A neutral Co-on-Mn antisite (next to 4 Co, 4 Ni and 4 Pt) in Mn3Co2Pt2Ni5 (space group Pm) (24-atom cell, from the pure elements) was studied in DFT-PBEsol, where its formation energy equals 0.32 eV.
Within DFT-HSE06, the neutral lanthanum vacancy in AgLaZn2 (space group Fm-3m) (32-atom supercell, referenced to the pure elements) (remark: doubtful: it includes the strain energy of another functional's geometry) is found to have a formation energy of 1.13 eV.
The neutral silicon self-interstitial in ordered Ge0.4Si0.6 (space group Imma) (Ge-rich limit, 50-atom supercell) was studied in r2SCAN+rVV10 (remark: doubtful), where its formation energy equals 4.34 eV.
Within r2SCAN+D3(BJ)-ATM, neutral gallium on the aluminum site (site 2 of 2) in ordered Ga0.75Al0.25As (space group R3m) (48-atom supercell, referenced to the pure elements) is found to have a formation energy of 0.32 eV.
Within MACE-MPA-0 (machine-learned potential), a neutral O vacancy (next to 2 Ir and 1 Ru) in RuIrO4 (space group Cmmm) (24-atom cell, from the pure elements) is found to have a formation energy of 3.77 eV.
A neutral interstitial carbon atom in CaLa4Te5 (space group I4/m) (30-atom supercell, referenced to the pure elements) was studied in PET-OMat-S (machine-learned potential), where its formation energy equals 1.37 eV.
Neutral indium on the arsenic site in AsIn3P2 (space group Pmm2) (24-atom supercell, referenced to the pure elements) was studied in DFT-r2SCAN (remark: doubtful), where its formation energy equals 2.49 eV.
Neutral tantalum on the niobium site in C7HfNb2Ta4 (space group C2/m) (28-atom supercell, referenced to the pure elements) was studied in DFT-HSE06 (remark: doubtful: it includes the strain energy of another functional's geometry), where its formation energy equals -0.11 eV.